compound & case & method & remark & result \\
\hline
6-atom Sb cluster on the Pt(111) surface & lowest-energy non-flat-lying structure & r2SCAN+rVV10 & the program warned about an electronic state & shortest Sb-Sb bond length in the cluster 2.55 Å; nearest-neighbor distance to a surface Pt atom 2.54 Å; Bader charge transfer from the cluster to the support (positive when the cluster loses electrons) 2.63 e; Hirshfeld net spin population N↑ − N↓ of the cluster 0.3 μB; cluster–substrate binding energy excluding the relaxation of the detached cluster (positive = bound) 15.86 eV \\
4-atom Sb cluster on the bare InP(110) surface & lowest-energy flat-lying configuration & r2SCAN+rVV10 & - & shortest Sb-Sb bond length in the cluster 2.90 Å; nearest-neighbor distance to a surface P atom 2.53 Å; Bader charge transfer from the cluster to the support (positive when the cluster loses electrons) 0.24 e; Hirshfeld net spin population N↑ − N↓ of the cluster 0.0 μB; cluster–substrate binding energy excluding the relaxation of the detached cluster (positive = bound) 5.73 eV \\